Calculated properties

At the rev-vdW-DF2 level, substitutional Ti at the Co site 1.9 Å below the Co/Si-terminated CoSi2(110) surface (off-site relaxation of Ti) (remark: this method missed its lab check on pure metals; metastable, as the impurity lies lower away from the site) shows a ΔE for host + Ti(s) → host with Ti replacing one Co + Co(s, ferromagnetic) of 1.28 eV.
According to r2SCAN meta-GGA, an O atom (bonded to 4 In; 2.92 Å from the defect) at an O vacancy (charge +2; the missing O was bonded to 3 In and 1 Ga; nearest metals In at 2.2 Å, In at 2.3 Å, Ga at 2.4 Å, In at 2.5 Å and In at 3.3 Å) in a-InGaZnO (In:Ga:Zn = 2:1:1) (remark: such values missed their lab check; a learned potential made the glass) has a ¹⁷O QCC (C_Q) of 2.86 MHz and an asymmetry parameter of the nuclear quadrupole interaction of 0.46.